Calculated properties

AgHg2BS4 (I-42m), (001) surface by r2SCAN meta-GGA → VBM depth below vacuum 5.20 eV
WC-type chromium monocarbide (11-21) surface, non-spin-polarized by r2SCAN meta-GGA → surface formation energy 3.35 J/m^2
Cu8AgAl27As18Se18 (100) surface (#115) by r2SCAN meta-GGA (remark: may be polar) → surface formation energy 0.72 J/m^2
Pt2Al (#62) by r2SCAN meta-GGA → shear modulus 65 GPa, E 179 GPa